Within a collision-limit estimate on r2SCAN-D4//PBE0-D3(BJ), the gas-phase reaction Mo(CO)5(PF3) → Mo(CO)4(PF3) + CO (remark: not checked against measurements) is found to have an upper bound on log10(k∞/s⁻¹) at 200 °C of -0.9, an upper bound on log10(k∞/s⁻¹) at 300 °C of 2.4 and an upper bound on log10(k∞/s⁻¹) at 400 °C of 4.8.

Within HSE06 (partly with r2SCAN force constants) + T-matrix and Boltzmann transport, the Co$_{\mathrm{In}}$ defect in GaInZnO$_{4}$ (space group No. 160) (ordered model, charge +1, 1 unpaired electron, no free-carrier scattering, averaged over directions) (remark: the same calculation in r2SCAN missed its lab check on dopants that give free carriers; the defect's scattering is probably a little low; leaves out scattering by the defect's spin or reorientation; the change in the bonds probably reaches beyond the atoms calculated; the real, disordered material conducts heat much less well) is found to have a lattice thermal conductivity κ$_{L}$ (300 K, 1e17 defects/cm³) of 24.6 W/m·K, a lattice thermal conductivity κ$_{L}$ (300 K, 1e18 defects/cm³) of 24.6 W/m·K, a κ$_{L}$ at 300 K with 1 × 10¹⁹ defects/cm³ of 24.2 W/m·K, a lattice thermal conductivity at 300 K for a defect concentration of 1 × 10²⁰ cm⁻³ of 21.8 W/m·K and a 300 K lattice thermal conductivity at a defect density of 1E21 cm-3 of 14.2 W/m·K.